1. the asymmetric 48.6° grain boundary (2 -5 0)/(-14 -1 8) (Σ87) in fcc Ir: LAK + Landauer transport (remark: the same calculation in r2SCAN missed its lab check) AR 0.663 fΩ m², ⟨R⟩ for electrons impinging from the (2 -5 0) grain 57.3 %, ⟨R⟩ for electrons impinging from the (-14 -1 8) grain 57.1 %, area-normalized Landauer conductance 0.8630 ×10¹⁵ S/m²
2. bcc tungsten (001) junction containing 8.3 nitrogen atoms per square nanometre at the interface, stacking from bottom to top, close-packed rows parallel: PBEsol + Landauer transport (remark: the same calculation in r2SCAN missed its lab check on sharp joins of pure metals; an idealized interface) AR 1.15 fΩ m², mean electron reflectance 52.4 %, area-normalized Landauer conductance 0.4557 ×10¹⁵ S/m²